Calculated properties

Crystal & Space group & System & Functional & Mean distance to the nearest neighbour [Å] & Distance between the film's outermost nuclei [Å] & Shortest distance between two atoms [Å] \\
\hline
(101)-oriented Ba3In2O4S2 surface & I4/mmm & 8.4 Å thick layer & HSE06 & 2.391 & 7.674 & 2.113 \\